When the reaction O-H* + MoO2Br2 → O-MoO2Br* + HBr at a full inhibitor layer of bis(dimethylamino)dimethylsilane (bound by SiMe2(NMe2)2 + H* → SiC4H12N* + C2H7N; 2.1 per nm²) on amorphous SiO₂ with 4.1 OH/nm² (1.45 nm² cell, gas at 10 Pa) is calculated with transition-state theory on optB88-vdW//r²SCAN+rVV10 (remark: not checked against measurements; an unconfirmed saddle; one patch of a glass that a learned potential made; the slab has a lower form; with estimated vibrations), the Arrhenius activation energy of the reaction from the adsorbed state (400 °C) is 0.81 eV, the log10 of the rate constant of the reaction from the adsorbed state in s⁻¹ (400 °C) is 7.2, the log10 of the reverse rate constant in s⁻¹ (400 °C) is 10.5 and the log10 of the reaction probability per collision (400 °C) is -4.9.

We ran vdW-DF2 on adsorbed SiCl(CH3)3 on the bare (110) facet of RuAl (coverage 1.00 per nm², reacted: split into SiC2H6 (on Ru), CH3 (on Ru) and Cl (on Al and Ru), 1 Si-C and 1 Si-Cl bonds opened) (remark: the same calculation in r2SCAN+rVV10 missed its lab check; other products may be lower) and found that its reactive adsorption energy from the gas (negative if exothermic) is -0.53 eV.

We ran ωB97M-V/SMD//B3LYP-D4 on the intermediate in the aqueous cleavage of the Si-C bond of Si(CH2SiH3)(OH)2-CH2SiH3 (a cluster model of SiC or SiCO) by acid hydrolysis with H3O⁺ (3 further explicit waters, etchant at 1 mol/L, direct path with no adduct; at this point: with the bond whole) and found that its Si-C Wiberg bond order (bond to the leaving group) is 0.20, its intrinsic atomic orbital charge on the central Si is 1.82 e and its intrinsic atomic orbital charge on the leaving C is -0.94 e.

When an Ir atom inserted into amorphous Si₃N₄ (charge 0, mean over cells' lowest sites) is calculated with DD-PBE0 on r²SCAN geometries (remark: not checked against measurements; a learned potential made the glass; the guest binds to a flaw of the glass in some cells; the glass settled further in some cells), the solution energy (against a free Ir atom) is -4.30 eV.

We ran ωB97X-D3(BJ) on gaseous Sn(OH)3⁺ (singlet, cation of: trihydroxotin) and found that its Sn-O distance (center to ligand) is 1.886 Å and its O-Sn-O angle is 120 degrees.

We ran one-shot HSE06 on r²SCAN+rVV10 orbitals and geometries on the 6-cation-layer rutile (P42/mnm) TiO₂(101) slab in vacuum (at +2% biaxial strain, bare) (remark: not checked against measurements; one-shot gaps come out too wide in this compound; the k-mesh can miss a band edge) and found that its electron affinity (mean of both faces) is 3.56 eV and its calculated band gap (counting any surface states) is 4.02 eV.

When P_Mg in B1 magnesium oxide (charge +3, no free-carrier scattering, 1e20 defects/cm³, 300 K, relaxation-time approximation) is calculated with HSE06 (partly with r²SCAN force constants) + T-matrix and Boltzmann transport (remark: the same calculation in r2SCAN missed its lab check on dopants that give free carriers; the defect's scattering is probably a little low), the phonon frequency (below which 50% of the heat is carried) is 5.4 THz and the phonon mean free path (below which 50% of the heat is carried) is 40 nm.

When the gas-phase reaction Cu(Me-amd) → Cu + Me-amd (Me-amd: N,N'-dimethylacetamidinato) is calculated with a collision-limit estimate on r²SCAN-D4//PBE0-D3(BJ) (remark: not checked against measurements), the log10 of an upper bound on the high-pressure rate constant in s⁻¹ (200 °C) is -11.0, the log10 of an upper bound on the high-pressure rate constant in s⁻¹ (300 °C) is -6.2 and the log10 of an upper bound on the high-pressure rate constant in s⁻¹ (400 °C) is -2.8.

When the (201) surface of iridium monosilicide (IrSi) (Pnma, #62) (outer planes as cut: Ir/IrSi/IrSi/Ir at depths of 0.0/0.2/1.2/1.5 Å, axes: 5.6 × 3.3 × 6.3 Å) is calculated with rev-vdW-DF2 (remark: not checked against measurements), the surface energy (at mid-range chemical potentials) is 2.89 J/m², the surface energy (Si-poor limit) is 2.76 J/m² and the surface energy (Si-rich limit) is 3.03 J/m².

When an isolated pair of neutral Se and W atoms (lowest electronic state found, relative to the separate atoms) is calculated with scalar-relativistic r²SCAN (remark: not checked against measurements), the interaction energy (0.35 Å apart) is 8622.8 eV, the interaction energy (0.4 Å apart) is 5872.9 eV, the interaction energy (0.45 Å apart) is 4136.6 eV, the interaction energy (0.5 Å apart) is 2971.3 eV, the interaction energy (0.6 Å apart) is 1554.5 eV and the interaction energy (0.7 Å apart) is 859.7 eV.

When interstitial Co (Coᵢ) diffusion in dititanium nitride (Ti₂N) (P4₂/mnm, #136) is calculated with optB86b-vdW on r²SCAN geometries (remark: not checked against measurements), the migration barrier (along [001]) is 0.43 eV, the migration barrier (in all three dimensions) is 2.48 eV and the solution energy at the highest saddle (against bulk Co) is 2.97 eV.

We ran ωB97X-D3(BJ) on the gas-phase addition of HCHO to MoO₂I₂ to form Mo(HCOO)(OH)I₂ and found that its reaction entropy at 298 K and 1 bar is -143.8 J/(mol K) and its zero-point contribution to the reaction enthalpy is 10.7 kJ/mol.

When Al on Si's site at the Frank partial of interstitial type in Si (Fd-3m) (Burgers vector 1/3⟨111⟩, line along ⟨110⟩, fault plane (111), core structure: 5/7 ring, with every atom fourfold, one defect per 15.4 Å of line) is calculated with r2SCAN meta-GGA, the distance from Al to its nearest atom (at the core, charge -1) is 2.44 Å, the Löwdin charge of Al (at the core, charge -1) is 0.06 e, the distance of its best site from the core's centre (charge -1) is 2.9 Å and the excess Voronoi volume of its best site in the clean core (charge -1) is 4.7 %.

When CoH(PF₃)₄(a) + H(a) → Co(PF₃)₄(a) + H₂(a) on CoSi₂(111) (Si-terminated) is calculated with RPBE//rev-vdW-DF2 (remark: this method puts whole depositions too far uphill; the surface itself rearranges), the reaction energy (each species adsorbed separately) is 1.19 eV.

We ran DFT (PBEsol) on migration of the Y_In–Vac_In pair in cubic indium oxide (path: the lowest for long-range travel, charge -3) (remark: a rival form or path lies close; not checked against measurements) and found that its migration volume (positive if pressure raises the barrier) is -1.2 Å³, its slope of the migration barrier with tensile biaxial strain in the (001) plane (minimum over orientations) is -143 meV/%, its slope of the migration barrier with tensile biaxial strain in the (001) plane (maximum over orientations) is 162 meV/%, its slope of the migration barrier with tensile strain under uniaxial stress along [110] (minimum over orientations) is -57 meV/% and its slope of the migration barrier with tensile strain under uniaxial stress along [110] (maximum over orientations) is 96 meV/%.

We ran transition-state theory on CCSD(T)//PBE0-D3(BJ) on the gas-phase reaction Sn(nPr)4 → SnH(nPr)3 + propene (remark: not checked against measurements) and found that its log10 of the high-pressure rate constant in s⁻¹ (200 °C) is -20.2, its log10 of the high-pressure rate constant in s⁻¹ (300 °C) is -14.2 and its log10 of the high-pressure rate constant in s⁻¹ (400 °C) is -10.0.